Relaxed structures from a DFT study of N on C's site at the Lomer edge dislocation in C (Fd-3m)

They can include metastable forms and reference structures, such as a clean host or a free molecule. Learned potentials proposed many of the starting structures, and made any amorphous part.

The defect in the dipole's cell (C559N, net moment 1 μB), relaxed in r2SCAN:
560
Lattice="12.608 -12.6352 -1.2587 12.6073 12.6352 1.2585 0 0 10.0687" pbc="T T T"
C 12.6 -11.273 -0.001
C 13.976 -10.379 -0.001
C 11.461 -10.336 -0.001
C 12.906 -7.666 -0.001
C 15.445 -7.687 -0.002
C 7.971 -7.57 0.002
C 10.433 -7.632 -0.001
C 11.684 -6.758 -0.001
C 14.189 -6.77 -0.002
C 16.752 -6.781 -0.002
C 6.721 -6.733 0.002
C 9.22 -6.741 0
C 5.481 -4.229 0.002
C 7.963 -4.229 0.001
C 10.399 -4.131 0
C 12.867 -4.069 -0.001
C 15.413 -4.032 -0.003
C 18.017 -3.971 -0.005
C 20.641 -3.969 -0.004
C 6.722 -3.431 0.001
C 4.309 -3.302 0.002
C 9.135 -3.302 0.001
C 11.559 -3.189 0
C 14.065 -3.147 -0.002
C 16.65 -3.088 -0.007
C 22.009 -3.086 -0.003
C 19.327 -2.998 -0.006
C 5.922 -0.845 0.001
C 7.523 -0.846 0.001
C 0.979 -0.472 0
C 3.493 -0.544 0
C 9.953 -0.545 0.001
C 12.47 -0.472 0.001
C 15.015 -0.421 0.001
C 23.661 -0.423 -0.002
C 17.639 -0.326 -0.028
C 21.072 -0.307 -0.009
C 17.792 -1.177 1.247
C 12.461 -12.16 1.258
C 14.062 -9.485 1.257
C 11.555 -9.443 1.257
C 12.864 -8.563 1.257
C 15.411 -8.6 1.257
C 10.396 -8.502 1.257
C 6.721 -5.897 1.261
C 9.222 -5.892 1.259
C 11.685 -5.874 1.258
C 14.189 -5.862 1.257
C 16.752 -5.852 1.256
C 19.329 -5.846 1.256
C 5.468 -5.063 1.261
C 7.975 -5.064 1.26
C 10.435 -5.001 1.258
C 12.908 -4.966 1.257
C 15.446 -4.945 1.256
C 18.034 -4.903 1.255
C 6.722 -2.622 1.26
C 4.376 -2.436 1.26
C 9.069 -2.436 1.259
C 11.47 -2.296 1.258
C 13.983 -2.251 1.257
C 16.59 -2.177 1.251
C 22.076 -2.182 1.256
C 19.331 -2.07 1.252
C 5.636 -1.672 1.26
C 7.808 -1.673 1.26
C 3.313 -1.432 1.259
C 10.132 -1.432 1.259
C 12.608 -1.359 1.258
C 15.147 -1.306 1.256
C 23.518 -1.308 1.257
C 20.885 -1.184 1.252
C 5.166 1.19 1.258
C 8.279 1.19 1.259
C 2.53 1.311 1.258
C 10.915 1.311 1.259
C 13.454 1.363 1.261
C 15.936 1.436 1.267
C 22.725 1.434 1.257
C 20.383 1.664 1.255
C 6.721 2.076 1.258
C 3.973 2.186 1.258
C 9.47 2.187 1.259
C 12.076 2.257 1.26
C 14.591 2.303 1.264
C 21.655 2.434 1.257
C 16.982 2.458 1.311
C 19.299 2.613 1.279
C 5.426 4.906 1.257
C 8.017 4.906 1.258
C 10.606 4.948 1.259
C 13.143 4.97 1.261
C 15.616 5.006 1.265
C 18.075 5.07 1.263
C 6.721 5.849 1.257
C 9.299 5.855 1.258
C 11.861 5.866 1.259
C 14.365 5.879 1.261
C 16.828 5.897 1.262
C 15.652 8.505 1.26
C 10.638 8.604 1.257
C 13.184 8.567 1.259
C 14.492 9.447 1.259
C 11.986 9.488 1.258
N 18.202 1.758 1.414
C 12.603 -11.273 2.516
C 13.978 -10.379 2.516
C 11.466 -10.335 2.516
C 12.907 -7.666 2.515
C 15.445 -7.687 2.515
C 7.976 -7.562 2.521
C 10.434 -7.63 2.516
C 11.685 -6.757 2.516
C 14.189 -6.77 2.515
C 16.752 -6.781 2.515
C 6.722 -6.729 2.521
C 9.223 -6.737 2.518
C 5.481 -4.228 2.519
C 7.963 -4.229 2.519
C 10.399 -4.131 2.517
C 12.867 -4.069 2.515
C 15.414 -4.03 2.513
C 18.018 -3.968 2.513
C 20.642 -3.969 2.514
C 6.722 -3.431 2.519
C 4.309 -3.302 2.519
C 9.135 -3.302 2.518
C 11.559 -3.189 2.517
C 14.066 -3.147 2.515
C 16.652 -3.083 2.51
C 22.01 -3.087 2.514
C 19.331 -2.995 2.512
C 5.922 -0.845 2.518
C 7.522 -0.846 2.518
C 0.977 -0.472 2.517
C 3.492 -0.545 2.518
C 9.951 -0.545 2.518
C 12.466 -0.472 2.517
C 15.001 -0.422 2.516
C 23.654 -0.423 2.515
C 17.599 -0.291 2.505
C 21.038 -0.31 2.513
C 4.998 0.314 2.517
C 8.446 0.314 2.518
C 2.389 0.427 2.517
C 11.054 0.427 2.518
C 13.59 0.476 2.518
C 22.55 0.549 2.516
C 16.103 0.551 2.519
C 18.506 0.884 2.547
C 20.111 0.855 2.516
C 6.721 3 2.517
C 4.04 3.09 2.516
C 9.403 3.091 2.517
C 11.987 3.151 2.519
C 14.491 3.197 2.523
C 16.898 3.331 2.544
C 21.736 3.305 2.516
C 19.33 3.446 2.527
C 5.409 3.973 2.516
C 8.034 3.973 2.516
C 10.639 4.036 2.518
C 13.184 4.074 2.52
C 15.642 4.149 2.532
C 18.085 4.242 2.526
C 20.569 4.237 2.521
C 16.827 6.745 2.521
C 9.298 6.784 2.516
C 11.861 6.774 2.518
C 14.364 6.763 2.52
C 15.615 7.636 2.519
C 8.016 7.732 2.514
C 10.605 7.691 2.516
C 13.142 7.67 2.518
C 14.582 10.339 2.518
C 12.071 10.383 2.517
C 13.445 11.277 2.517
C 12.463 -12.16 3.774
C 14.063 -9.484 3.774
C 11.558 -9.442 3.774
C 12.865 -8.562 3.774
C 15.411 -8.6 3.774
C 10.399 -8.499 3.774
C 6.722 -5.896 3.78
C 9.223 -5.891 3.777
C 11.686 -5.874 3.775
C 14.19 -5.862 3.773
C 16.752 -5.851 3.772
C 19.33 -5.846 3.773
C 5.468 -5.063 3.779
C 7.975 -5.063 3.778
C 10.435 -5 3.776
C 12.908 -4.966 3.774
C 15.446 -4.944 3.772
C 18.035 -4.903 3.772
C 6.722 -2.622 3.777
C 4.375 -2.436 3.777
C 9.068 -2.436 3.777
C 11.469 -2.297 3.776
C 13.98 -2.252 3.774
C 16.584 -2.179 3.768
C 22.075 -2.183 3.772
C 19.332 -2.071 3.77
C 5.636 -1.673 3.777
C 7.808 -1.673 3.777
C 3.313 -1.432 3.776
C 10.131 -1.432 3.776
C 12.606 -1.359 3.776
C 15.141 -1.307 3.773
C 23.517 -1.307 3.774
C 17.775 -1.176 3.766
C 20.88 -1.188 3.772
C 5.166 1.19 3.776
C 8.278 1.19 3.776
C 2.531 1.311 3.775
C 10.912 1.311 3.776
C 13.446 1.363 3.778
C 15.918 1.44 3.782
C 22.735 1.437 3.774
C 18.239 1.686 3.801
C 20.411 1.68 3.775
C 6.721 2.076 3.775
C 3.974 2.186 3.775
C 9.469 2.186 3.776
C 12.072 2.256 3.777
C 14.581 2.303 3.78
C 16.976 2.449 3.793
C 21.673 2.441 3.774
C 19.329 2.634 3.784
C 5.426 4.907 3.774
C 8.016 4.907 3.775
C 10.605 4.948 3.776
C 13.142 4.972 3.779
C 15.61 5.014 3.786
C 18.075 5.075 3.783
C 6.721 5.849 3.774
C 9.298 5.855 3.775
C 11.861 5.866 3.777
C 14.362 5.883 3.782
C 16.826 5.901 3.781
C 15.652 8.506 3.778
C 10.639 8.604 3.775
C 13.184 8.567 3.777
C 14.492 9.447 3.777
C 11.986 9.488 3.775
C 12.605 -11.272 5.033
C 13.979 -10.379 5.033
C 11.468 -10.335 5.032
C 12.907 -7.666 5.033
C 15.445 -7.688 5.032
C 7.976 -7.565 5.037
C 10.436 -7.629 5.034
C 11.686 -6.757 5.033
C 14.189 -6.77 5.032
C 16.752 -6.781 5.031
C 6.722 -6.732 5.038
C 9.223 -6.738 5.036
C 5.481 -4.228 5.037
C 7.963 -4.229 5.037
C 10.399 -4.131 5.035
C 12.866 -4.07 5.033
C 15.412 -4.032 5.029
C 18.017 -3.97 5.029
C 20.642 -3.97 5.031
C 6.722 -3.431 5.037
C 4.309 -3.302 5.037
C 9.135 -3.302 5.036
C 11.558 -3.189 5.034
C 14.064 -3.148 5.032
C 16.649 -3.087 5.027
C 22.009 -3.087 5.031
C 19.329 -2.997 5.029
C 5.922 -0.845 5.035
C 7.522 -0.846 5.035
C 0.979 -0.472 5.034
C 3.493 -0.545 5.035
C 9.951 -0.545 5.035
C 12.465 -0.472 5.035
C 14.998 -0.423 5.034
C 23.659 -0.423 5.032
C 17.604 -0.307 5.028
C 21.051 -0.31 5.029
C 4.998 0.314 5.035
C 8.445 0.314 5.035
C 2.39 0.427 5.034
C 11.053 0.427 5.035
C 13.587 0.476 5.035
C 16.1 0.55 5.035
C 22.557 0.549 5.031
C 18.528 0.853 5.033
C 20.13 0.852 5.029
C 6.722 3 5.034
C 4.04 3.09 5.033
C 9.402 3.091 5.035
C 11.987 3.151 5.036
C 14.492 3.195 5.039
C 16.913 3.313 5.045
C 21.742 3.309 5.032
C 19.33 3.442 5.038
C 5.409 3.973 5.033
C 8.034 3.973 5.034
C 10.639 4.035 5.035
C 13.184 4.074 5.037
C 15.649 4.139 5.042
C 18.087 4.238 5.04
C 20.571 4.237 5.036
C 16.827 6.746 5.039
C 9.298 6.784 5.033
C 11.861 6.774 5.035
C 14.363 6.764 5.039
C 15.615 7.636 5.038
C 8.016 7.732 5.032
C 10.605 7.691 5.034
C 13.142 7.671 5.037
C 14.582 10.339 5.035
C 12.071 10.383 5.034
C 13.445 11.277 5.034
C 12.464 -12.16 6.292
C 14.063 -9.484 6.292
C 11.558 -9.442 6.292
C 12.866 -8.563 6.292
C 15.411 -8.6 6.291
C 10.399 -8.5 6.291
C 6.722 -5.899 6.297
C 9.221 -5.894 6.296
C 11.685 -5.875 6.293
C 14.189 -5.863 6.29
C 16.752 -5.853 6.289
C 19.329 -5.847 6.29
C 5.469 -5.065 6.296
C 7.975 -5.065 6.296
C 10.434 -5.002 6.295
C 12.907 -4.967 6.292
C 15.444 -4.947 6.288
C 18.034 -4.905 6.288
C 6.722 -2.622 6.295
C 4.376 -2.436 6.295
C 9.068 -2.436 6.294
C 11.468 -2.297 6.293
C 13.979 -2.253 6.291
C 16.58 -2.186 6.285
C 22.076 -2.183 6.289
C 19.329 -2.075 6.287
C 5.636 -1.672 6.294
C 7.808 -1.673 6.294
C 3.313 -1.432 6.294
C 10.131 -1.432 6.294
C 12.605 -1.359 6.293
C 15.139 -1.309 6.29
C 23.519 -1.308 6.291
C 17.769 -1.19 6.282
C 20.886 -1.188 6.287
C 5.166 1.191 6.293
C 8.278 1.19 6.293
C 2.532 1.311 6.292
C 10.912 1.311 6.294
C 13.447 1.362 6.295
C 15.922 1.436 6.295
C 22.739 1.437 6.29
C 18.245 1.676 6.275
C 20.419 1.68 6.283
C 6.721 2.076 6.293
C 3.974 2.186 6.292
C 9.469 2.186 6.293
C 12.073 2.256 6.294
C 14.584 2.3 6.296
C 16.984 2.44 6.296
C 21.678 2.442 6.288
C 19.331 2.628 6.288
C 5.426 4.906 6.291
C 8.017 4.906 6.292
C 10.606 4.948 6.293
C 13.144 4.97 6.296
C 15.616 5.005 6.3
C 18.076 5.07 6.298
C 6.721 5.848 6.291
C 9.299 5.854 6.292
C 11.862 5.865 6.294
C 14.365 5.878 6.298
C 16.828 5.897 6.298
C 15.652 8.505 6.296
C 10.639 8.603 6.292
C 13.184 8.567 6.294
C 14.492 9.447 6.294
C 11.986 9.488 6.293
C 15.444 -7.688 7.55
C 14.189 -6.771 7.55
C 16.752 -6.781 7.549
C 15.41 -4.036 7.545
C 18.015 -3.974 7.545
C 20.641 -3.971 7.547
C 14.064 -3.148 7.549
C 16.644 -3.096 7.542
C 22.01 -3.088 7.548
C 19.329 -3.002 7.545
C 15.001 -0.425 7.55
C 23.661 -0.423 7.549
C 17.605 -0.315 7.534
C 21.055 -0.309 7.543
C 16.105 0.545 7.549
C 22.559 0.549 7.547
C 18.534 0.847 7.505
C 20.135 0.851 7.531
C 21.744 3.308 7.548
C 8.016 7.731 7.549
C 12.605 -11.273 7.55
C 13.978 -10.379 7.551
C 11.468 -10.336 7.55
C 12.906 -7.666 7.551
C 7.969 -7.574 7.556
C 10.433 -7.632 7.552
C 11.684 -6.758 7.552
C 6.72 -6.736 7.555
C 9.219 -6.743 7.555
C 5.481 -4.229 7.554
C 7.963 -4.229 7.553
C 10.399 -4.131 7.552
C 12.866 -4.07 7.551
C 6.722 -3.431 7.553
C 4.309 -3.302 7.553
C 9.135 -3.303 7.553
C 11.558 -3.189 7.552
C 5.922 -0.845 7.552
C 7.522 -0.846 7.553
C 0.979 -0.471 7.551
C 3.493 -0.545 7.552
C 9.951 -0.545 7.552
C 12.466 -0.472 7.552
C 4.999 0.314 7.552
C 8.446 0.314 7.552
C 2.391 0.427 7.551
C 11.054 0.427 7.552
C 13.59 0.475 7.552
C 6.722 3 7.551
C 4.041 3.091 7.551
C 9.403 3.09 7.552
C 11.989 3.15 7.553
C 14.496 3.191 7.556
C 16.923 3.299 7.561
C 19.331 3.433 7.55
C 5.409 3.973 7.55
C 8.034 3.973 7.551
C 10.64 4.035 7.552
C 13.187 4.072 7.555
C 15.657 4.13 7.559
C 18.09 4.23 7.555
C 20.57 4.232 7.552
C 16.828 6.743 7.556
C 9.299 6.783 7.55
C 11.862 6.773 7.552
C 14.366 6.76 7.556
C 15.616 7.634 7.555
C 10.605 7.69 7.551
C 13.143 7.669 7.554
C 14.582 10.339 7.552
C 12.072 10.383 7.551
C 13.446 11.277 7.551
C 12.463 -12.16 8.809
C 14.062 -9.485 8.809
C 11.555 -9.444 8.81
C 12.864 -8.563 8.809
C 15.411 -8.6 8.809
C 10.394 -8.504 8.811
C 6.721 -5.899 8.812
C 9.221 -5.894 8.811
C 11.685 -5.875 8.81
C 14.189 -5.862 8.808
C 16.752 -5.853 8.807
C 19.329 -5.847 8.807
C 5.468 -5.065 8.812
C 7.974 -5.065 8.812
C 10.434 -5.002 8.81
C 12.908 -4.966 8.809
C 15.445 -4.946 8.807
C 18.034 -4.905 8.806
C 6.722 -2.622 8.811
C 4.376 -2.436 8.811
C 9.069 -2.436 8.811
C 11.469 -2.296 8.81
C 13.98 -2.252 8.809
C 16.576 -2.195 8.795
C 22.077 -2.183 8.805
C 19.321 -2.081 8.8
C 5.636 -1.672 8.811
C 7.808 -1.673 8.811
C 3.313 -1.432 8.811
C 10.132 -1.432 8.811
C 12.607 -1.359 8.81
C 15.144 -1.309 8.807
C 23.52 -1.307 8.808
C 17.763 -1.214 8.788
C 20.889 -1.186 8.802
C 5.166 1.191 8.81
C 8.278 1.19 8.811
C 2.531 1.311 8.81
C 10.914 1.311 8.811
C 13.452 1.361 8.812
C 15.93 1.43 8.814
C 22.74 1.436 8.807
C 18.265 1.644 8.766
C 20.427 1.678 8.794
C 6.722 2.076 8.81
C 3.974 2.186 8.809
C 9.47 2.186 8.811
C 12.075 2.256 8.812
C 14.59 2.298 8.814
C 17 2.42 8.819
C 21.679 2.441 8.804
C 19.332 2.614 8.801
C 5.426 4.906 8.808
C 8.017 4.906 8.809
C 10.606 4.948 8.811
C 13.145 4.969 8.813
C 15.62 5 8.817
C 18.076 5.065 8.814
C 6.721 5.848 8.808
C 9.299 5.854 8.809
C 11.862 5.865 8.811
C 14.367 5.875 8.815
C 16.829 5.894 8.814
C 15.652 8.505 8.812
C 10.639 8.603 8.809
C 13.185 8.566 8.811
C 14.492 9.446 8.811
C 11.987 9.488 8.81
C 18.657 0.674 9.808
C 20.126 0.832 10.037
C 4.998 0.314 10.069
C 8.446 0.314 10.069
C 2.39 0.427 10.069
C 11.056 0.427 10.069
C 13.595 0.476 10.07
C 22.555 0.545 10.066
C 16.126 0.552 10.071
C 6.722 3 10.068
C 4.04 3.09 10.068
C 9.403 3.09 10.069
C 11.99 3.15 10.07
C 14.497 3.191 10.073
C 16.931 3.292 10.083
C 21.735 3.301 10.069
C 19.311 3.412 10.072
C 5.409 3.973 10.067
C 8.034 3.973 10.068
C 10.64 4.035 10.069
C 13.188 4.072 10.071
C 15.659 4.126 10.078
C 18.087 4.228 10.073
C 20.559 4.219 10.075
C 16.828 6.743 10.072
C 9.298 6.784 10.067
C 11.861 6.774 10.069
C 14.365 6.761 10.071
C 15.616 7.635 10.071
C 8.016 7.731 10.066
C 10.605 7.691 10.068
C 13.143 7.669 10.07
C 14.583 10.339 10.069
C 12.072 10.383 10.068
C 13.446 11.277 10.068
